Computed values

At the r2SCAN level, P replacing N (site 2 of 2) in Ti2NbCN2 (space group Imm2, no. 44) (with 10% phosphorus) shows a DOS near EF (about ±0.4 eV) of 0.382 states/eV per atom.

At the MACE-MPA-0 (machine-learned potential) level, InGaZnO4 (space group R3m, no. 160) shows an average volume per atom of 12.2 Å³/atom.

At the PBE level, ScAl2Ga3As6 (space group P31m) shows a harmonic mean of the directional hole effective masses of 0.251 mₑ and an AlGaAs2–ScGaAs2 mixing energy (P3m1 endmembers as reference) of 7.321 meV/atom.

According to optB86b-vdW, the (11-20) surface plane of InGaNAs (space group P3m1, no. 156) (7.5 Å slab) (remark: doubtful: it includes the strain energy of another functional's geometry) has an E_surf of 0.64 J m⁻².

According to LDA, a (001)-oriented film of Fe (with a thickness of about 10 Å) has a DOS near EF (about ±0.2 eV) of 1.230 states/eV per atom, a spin polarization near EF of -18.17 % and a highest spin magnetic moment among all atomic sites of 2.895 Bohr magnetons.

According to PBEsol, Ga replacing Si (next to 2 Si and 2 Sn) in ordered Sn0.25Si0.75 (space group P-4m2, no. 115) (1-in-24 replacement) (remark: doubtful: it includes the strain energy of another functional's geometry) has an energy of substitution of 0.04 eV.

According to PBE+D3(BJ), a neutral vanadium vacancy in MoVS2Se2 (space group P-6m2, no. 187) (24-atom supercell, referenced to the pure elements) has an E_f of 5.43 eV.

According to WC, the (111) surface plane of Rb2OsBr6 (space group Fm-3m, no. 225) (11.9 Å slab) (remark: doubtful: it includes the strain energy of another functional's geometry) has an E_surf of 0.11 J m⁻².

According to r2SCAN, a neutral H interstitial in NaAg2 (space group Fd-3m) (24-atom cell, Ag-rich) has an E_f of 0.46 eV.

At the PBEsol level, the (001) surface of Cr2TiS4 (space group C2/m) (10.6 Å film) shows an E_surf of 0.40 J m⁻².

At the LDA level, zincblende Sn0.5Ge0.5 shows a DOS near EF (about ±0.4 eV) of 0.091 states/eV per atom.

At the PBE+D3 level, the (11-20) surface plane of ordered GaP0.5As0.25Sb0.25 (space group R3m, no. 160) (10.2 Å slab) shows a theoretical smallest direct gap of 0.810 eV.